{"compound": "ZrSn2GeSi2N8", "space_group": "Pm", "system": "under uniaxial strain of -4.5% in the [001] direction", "method": "LDA", "remark": "doubtful", "hole mass (harmonic mean over directions) [m_e]": 1.866}